Simulation summary

PBEsol on r2SCAN geometries run on amorphous HfO2 sandwiched between TiN(001) electrodes, N vacancy (in the electrode's outer plane; nearest its centre are Ti at 2.1 Å, Ti at 2.3 Å and Ti at 2.3 Å) in a stack (remark: atoms' shifts narrowly missed their lab check; one small model of the interface; the stack has a lower, rebuilt form) finished: defect-induced initial-state Ti 2p core-level shift for one atom 2.1 Å from the defect center = -0.12 eV, initial-state ΔBE(Ti 2p) due to the defect (avg. of 2 atoms, lower ΔBE of 2 site types 2.3 Å from defect center) = -0.29 eV, mean defect-induced chemical shift of the titanium 2p binding energy (initial state, 2 atoms, higher-valued of 2 environments at 2.3 Å from the defect centre) = -0.24 eV, initial-state ΔBE(N 1s) due to the defect (avg. of 4 atoms, lower ΔBE of 2 site types 2.9 Å from defect center) = 0.03 eV, defect-induced initial-state N 1s binding-energy shift for one atom 2.9 Å from the defect center (higher-valued of 2 site types at that distance) = 0.16 eV, mean initial-state O 1s core-level shift (CLS) in binding energy due to the defect for 2 atoms at 2.9 Å from its centre = 0.14 eV